First-principles data

crystal	space group	case	measured	theory	remark	result
Al4AsP3	R3m	-	-	GFN1-xTB (tight binding)	-	cell volume per atom 21.5 Å^3/atom
yttrium scandium antimonide (Y3ScSb4)	Pm-3m	-	-	PET-OMAD-S (machine-learned potential)	-	formation energy per atom -1.13 eV per atom
chalcopyrite AgAlTe2	-	-	-	LDA	-	formation energy per atom -0.28 eV per atom
wurtzite BeS	P63mc	-	-	PBEsol	-	Debye temperature from elastic constants 708.5 K
TiCu2Al	Fm-3m	at 16 GPa	-	PET-OMAD-S (machine-learned potential)	without LO-TO splitting	highest-frequency Γ mode without LO–TO splitting 338 cm^-1
MoAg2 intermetallic	Immm	-	-	PBEsol	-	net magnetic moment μ 0.21 μB/atom
zinc oxide (ZnO)	F-43m	+4.5% biaxial strain in the (111) plane	-	PET-OMAD-S (machine-learned potential)	-	elastic strain energy 34.19 meV atom⁻¹; ⟨σ∥⟩ (tension positive) 10.11 GPa
MgO	Fm-3m	-	band gap 7.7 eV (direct, optical)	LAK	-	calculated smallest direct gap 5.946 eV
cubic diamond (C)	-	at 8 GPa	C (diamond, Fd-3m) at ambient pressure: bulk modulus 444 GPa (295 K)	PET-OMAD-S (machine-learned potential)	-	bulk modulus 456 GPa
zirconium titanium carbide (Zr3TiC4)	Pm-3m	-	-	PBE	-	cell volume per atom 12.4 Å^3/atom
tungsten molybdenum carbide (W2MoC3)	P-6m2	-	-	PBEsol	-	a-axis lattice constant 2.896 angstrom; cell length c 8.460 angstrom; theoretical density 13.50 g/cm³; ⟨dNN⟩ 2.186 angstrom
barium cadmium fluoride (BaCd3F8)	Pm-3m	-	-	PET-OMAD-S (machine-learned potential)	-	isotropic shear modulus μ (Hill approximation) 19.84 GPa; E_VRH 55.54 GPa; Γ-point frequency of the computational cell's topmost phonon branch 389.0 cm^-1; isotropic Poisson ratio (VRH) 0.400; longitudinal acoustic velocity (polycrystalline average) 4.461 km/s; vt (polycrystal) 1.822 km/s